With r²SCAN, we obtain for a Zn atom (with a share of the trapped electrons; neighbours O at 1.91 and 1.93 Å; nearest metal In at 2.62 Å; 4.95 Å from the defect) at interstitial H (charge -1; as a hydroxyl; nearest metals In at 2.6 Å, Zn at 2.6 Å, Ga at 2.7 Å, Ga at 2.8 Å and In at 3.0 Å) in a-InGaZnO4 (remark: a learned potential made the glass; metals trap two of the electrons, and in HSE06 such forms are almost never as stable as charge +1; includes a lasting rearrangement of the glass) a gain of s electrons in the atom's sphere (relative to the same atom without the defect) of 0.08.